a Si dangling-bond defect (nearest neighbors: two O, one Si) near the Si0.75Ge0.25(110)/SiO2 interface with the Si0.75Ge0.25 epitaxially strained to Si (1.4 Å into the amorphous SiO2 from interface 1, total charge 0, reaction: Si-H → H in one of that atom's back bonds) was studied in HSE06 + transition-state theory with a kT/h prefactor (remark: one path at one site in one model; the bonds that change differ from those named; a lower spin state wasn't relaxed; this method missed its lab check), where its log10(kf/s⁻¹) with zero-point energy correction at 125 °C equals -21.2, its log10(kf/s⁻¹) with zero-point energy correction at 400 °C equals -7.0, its log10 of the reverse-reaction rate per second with zero-point vibrational energy correction, 125 °C equals 0.7 and its log10 of the reverse-reaction rate per second with zero-point vibrational energy correction, 400 °C equals 5.9.
Within HSE06 + transition-state theory with a kT/h prefactor, regular O atom near the a-SiO2/a-InGaZnO4 interface (3.3 Å into the amorphous InGaZnO4 from interface 1, total charge +1, reaction: O-H → H on another O, sought towards the channel's middle) (remark: one path at one site in one model; may include a change elsewhere in the stack; not checked against measurements) is found to have a log10(kf/s⁻¹) with zero-point energy correction at 125 °C of 10.5 and a log10(kf/s⁻¹) with zero-point energy correction at 400 °C of 11.7.